Simulation summary

## silicon dioxide (I4$_1$/amd)
PBEsol results
mass density: 3.844 g cm⁻³
average nearest-neighbour interatomic distance: 1.766 Å
unit cell dimension a: 3.501 Å
unit-cell edge length c: 8.471 Å
closest interatomic contact involving silicon: 1.766 Å
expt.: SiO2 (amorphous, fused quartz): density 2200 kg/m³ (298 K)

## Co$_2$NiPt$_3$ (Cmmm)
PBEsol results
mass density: 16.34 g cm⁻³
average nearest-neighbour interatomic distance: 2.596 Å
unit cell dimension a: 3.765 Å
lattice constant b: 11.33 Å
unit-cell edge length c: 3.627 Å
⟨d⟩ from the Pt site to its 14 NNs: 2.775 Å

## B$_2$PSb (P3m1)
PBE results
mass density: 4.834 g cm⁻³
average nearest-neighbour interatomic distance: 2.048 Å
unit cell dimension a: 3.464 Å
unit-cell edge length c: 5.764 Å
⟨d⟩ from the B site to its 4 NNs: 2.138 Å

## potassium bismuthate (R$\bar{3}$c)
PBE results
mass density: 6.393 g cm⁻³
average nearest-neighbour interatomic distance: 2.261 Å
unit cell dimension a: 6.049 Å
unit-cell edge length c: 14.56 Å
⟨d⟩ from the K site to its 3 NNs: 2.704 Å